First-principles data

Q: What does r2SCAN give for a regular Si-O bond near the interface of orthorhombic HfO<sub>2</sub>(100) on amorphous SiO<sub>2</sub> (0.6 Å into the amorphous SiO2 from interface 1, total charge 0, reaction: among the atoms of Si-O + H2O, a step that breaks Hf-O, Hf-O and O-H and forms Hf-O and O-H) (remark: one path at one site in one model; a more direct path may be much lower; only H's modes are counted, with one too many at the saddle; not checked against measurements)?
A: The zero-point energy correction to the forward activation energy, with hydrogen is -0.090 eV, the zero-point vibrational energy (ZPVE) correction to the forward barrier height, deuterium case is -0.063 eV, the zero-point vibrational energy correction to the reverse activation barrier, ordinary hydrogen (¹H) is -0.062 eV, the zero-point correction to the reverse barrier with deuterium is -0.044 eV, the ΔE<sub>ZPE</sub> (reaction, H) is -0.028 eV and the difference in zero-point energy between products and reactants, with deuterium is -0.020 eV.

Task: estimate the r2SCAN result for an O vacancy near the interface of SiO<sub>2</sub> on relaxed Si<sub>0.25</sub>Ge<sub>0.75</sub>(001) (1.4 Å into the amorphous SiO2 from interface 1, total charge 0, reaction: Si-Si + H2 → Si-H + H-Si) (remark: one path at one site in one model; the reactants have a lower arrangement; the products have a lower arrangement; only H's modes are counted; not checked against measurements).
Answer: zero-point energy correction to the forward activation energy, with hydrogen 0.018 eV, zero-point vibrational energy (ZPVE) correction to the forward barrier height, deuterium case 0.012 eV, zero-point vibrational energy correction to the reverse activation barrier, ordinary hydrogen (¹H) -0.100 eV, zero-point correction to the reverse barrier with deuterium -0.071 eV, ΔE<sub>ZPE</sub> (reaction, H) 0.117 eV and difference in zero-point energy between products and reactants, with deuterium 0.083 eV